Calculated properties

Crystal & Space group & Case & Method & Result \\
\hline
LaNb2Ge2 & I4/mmm & (001) surface & DFT (r2SCAN) & work function 2.5 eV \\
In$_5$Sb$_3$SnTe & C222$_1$ & - & hybrid DFT (HSE06) & calculated least direct gap 0.34 eV; calculated band gap with spin-orbit coupling 0.11 eV \\